Simulation summary

When the metal atom (of those within 4 Å) whose 1s level changes most at interstitial H (charge +1) in amorphous Ga-Zn oxide (Ga:Zn = 1:1) is calculated with r2SCAN ΔSCF (remark: not checked against measurements; a learned potential made the glass; some sites include a lasting rearrangement of the glass), the 1σ scatter in ΔEB(Ga 2p) over 18 sites where the atom is Ga is 0.29 eV and the 1σ scatter in ΔEB(Zn 2p) over 14 sites where the atom is Zn is 0.38 eV. We ran rev-vdW-DF2 on RhH(PF3)4 adsorbed on Rh(111) precovered with 1.9 PF3 per nm² (1.57 nm² cell) and found that its adsorbate Rh–H bond length is 1.83 Å.